PBEsol run on triclinic Ag1 Al1 F12 Pt2 (space group #2) finished: theoretical smallest direct gap = 1.428 eV
r2SCAN run on trigonal C5 Hf6 N1 (space group #164) finished: density of states within about 0.4 eV of the Fermi level = 0.131 states/eV per atom